Calculated properties

formula  method  remark  electronic dielectric constant εel  relative permittivity εr (static)
a-Ge28Si20Te30Se22  r2SCAN+rVV10  a learned potential made the glass  10.7  16.6
amorphous Al48Hf33Ti19 oxide  r2SCAN+rVV10  a learned potential made the glass  3.89  15.6
amorphous Ga41In31Ge15Sn13 oxide  r2SCAN+rVV10  a learned potential made the glass  3.95  14.6
amorphous 78.8HfO2–21.2Ta2O5 (mol%)  r2SCAN+rVV10  a learned potential made the glass  4.48  20.0